Compound, Symmetry, System, Functional, Remark, Result
Σ3 (112)[1-10] symmetric tilt grain boundary in bcc Mo, -, "pulled along its normal at 0 K with the lateral lattice held, 20-site bicrystal 2.7 Å across at its narrowest with boundaries 13 Å apart, 450 eV cutoff, strain counted from the clean bicrystal's length", r2SCAN meta-GGA, -, "distance between the Mo-Mo neighbours that the load stretches most (at the highest stress) 3.45 Å; radius of the largest void, to the nearest nucleus (at the highest stress) 2.1 Å; largest lateral slip between neighbouring atoms (at the highest stress) 0.1 Å"
gaseous BF2(OH), -, name: difluoro(hydroxy)borane, ωB97X-D3(BJ), -, Hirshfeld charge on the B atom 0.39 e; least positive Hirshfeld charge on one F atom -0.16 e; most positive Hirshfeld charge on one F atom -0.15 e; Hirshfeld charge on the hydroxo ligand -0.07 e
amorphous InGaZnO4 quenched at 270 K/ps, -, "O atom (bonded to 3 In and 1 Ga; 3.28 Å from the defect) at interstitial H (charge +1; as a hydroxyl; nearest metals Ga at 2.3 Å, Ga at 2.5 Å, In at 3.2 Å, Ga at 3.4 Å and In at 3.5 Å)", LAK on r2SCAN geometries, such values missed their lab check; a learned potential made the glass; includes a lasting rearrangement of the glass, quadrupole coupling C_Q of ¹⁷O 2.36 MHz
"SiMe3(NMe2) adsorbed on bare CoSi2(111), ending in a Si-Co-Si trilayer", -, associative (non-dissociative) adsorption at 0.91 nm⁻², vdW-DF2, not checked against measurements, adsorption energy (negative if bound) -0.62 eV
3-atom molybdenum nucleus on the surface of monolayer WSe2, -, lowest-energy flat-lying configuration, r2SCAN+rVV10, the flat form isn't level, shortest Mo-Mo distance within the cluster 2.08 Å; shortest distance to a surface Se atom 2.47 Å; net Bader charge on the cluster 0.86 e; net Hirshfeld spin moment on the cluster 1.3 μB; adhesion energy against the free cluster frozen in this shape (positive if bound) 2.36 eV
wurtzite AlN with 8.33% In on the cation sublattice, -, "stress-free, Al44In4N48 SQS supercell, one configuration", r2SCAN+rVV10, -, static permittivity perpendicular to c (at fixed strain) 8.07; static permittivity along c (at fixed strain) 9.46
alpha-Al2O3, R-3c, "Cr on Al's site, net spin 4 μB at charge -1 and 5 μB at charge -2", HISS, such values missed their lab check, emission width at 0 K (hole capture at charge -2) 0.66 eV
bare W(110) slab, -, "bis(acetylacetonato)dioxomolybdenum adsorbed on a full inhibitor layer of aniline (bound by aniline → C6H6N* + ½ H2; 2.0 per nm²), less one molecule per cell,, supercell area of 1.48 nm²", transition-state theory on rev-vdW-DF2//r2SCAN+rVV10, not checked against measurements; with estimated vibrations, Arrhenius activation energy of molecular desorption (250 °C) 5.43 eV; log10 of the rate constant of molecular desorption in s⁻¹ (150 °C) -41.9; log10 of the rate constant of molecular desorption in s⁻¹ (250 °C) -29.5; log10 of the rate constant of molecular desorption in s⁻¹ (350 °C) -21.1